tetragonal TiRu3Al2 (P4/mmm), neutral aluminum-on-ruthenium antisite (Al_Ru) (next to 8 Al), 24-atom cell, from the pure elements by SevenNet-0 (machine-learned potential) -> energy of formation 0.0 eV
ferroelectric LiNbO3 (R3c), Cu substituting for Li, 7.14% Cu by GW (G₀W₀@r2SCAN) -> computed largest Eg near the Fermi energy 2.965 eV, computed energy gap between occupied and unoccupied states 2.965 eV; vs experimental value: undoped LiNbO3 (R3c): band gap 4.0 eV (approximate value)
tetragonal Ag2Cu7(110) slab (I4/mmm), 5.8 Å film by LDA -> DOS near EF (about ±0.2 eV) 0.289 states/eV per atom
monoclinic Rb2SrZn2S4 (C2/m) by HLE16 (remark: doubtful) -> hole eff. mass (directional harmonic avg.) 1.477 m0
Fe3Co2 (I4/mmm), (001) surface, 21.1 Å film by GGA-PBEsol -> net spin moment 2.3 μB per atom
orthorhombic Hf3NbCN2(010) slab (Imm2), 11.3 Å film by r²SCAN -> mean nearest-neighbor separation 2.192 Å, vertical distance between the film's topmost and bottommost nuclei 9.382 Å, minimum nearest-neighbour distance 2.131 Å
MgScAg2F7 (Imm2), O substituting for F (site 1 of 6), 1 in 28 by SevenNet-0 (machine-learned potential) -> energy of substitution 3.1 eV
hexagonal PtNi3 (P6_3/mmc), substitutional cobalt impurity at the nickel site (Co_Ni), 1 in 18 by GGA-PBEsol -> energy of substitution -0.1 eV
triclinic Rb2AgPS4 (P-1), neutral sulfur vacancy defect (Vac_S) (site 2 of 4), 32-atom cell by r²SCAN -> maximum change in position of a host atom 0.848 Å
trigonal Hf3S2Te4 (P3m1) by r2SCAN+D3(BJ) (remark: doubtful) -> DOS near EF (about ±0.4 eV) 0.147 states/eV per atom
orthorhombic Ca2MgNi2 (Immm) by r2SCAN+rVV10 -> DOS near EF (about ±0.2 eV) 0.468 states/eV per atom
Ta4Ru5Co (C2/m) by GGA-PBEsol -> DOS near EF (about ±0.4 eV) 0.579 states/eV per atom
SrMg4Ag2 (P42/mnm), (001) surface, 6.8 Å film by r²SCAN (remark: doubtful) -> DOS near EF (about ±0.2 eV) 0.480 states/eV per atom
trigonal In2AlPSb2 (P3m1) by HISS -> computed largest Eg near the Fermi energy 0.481 eV, computed energy gap between occupied and unoccupied states 0.481 eV
tetragonal Fe2NiB2 (P4/mbm), substitutional platinum impurity at the nickel site (Pt_Ni), 1 in 8 by HSE -> DOS near EF (about ±0.4 eV) 0.247 states/eV per atom, DOS spin polarization near EF -26.30 %, net magnetic moment of the simulation cell (spin only) 44.17 μ_B, largest atomic spin magnetic moment 2.700 μ_B
L12 PdCu3 (Pm-3m), Re substituting for Pd, 1 in 8 by TM -> DOS near EF (about ±0.4 eV) 0.505 states/eV per atom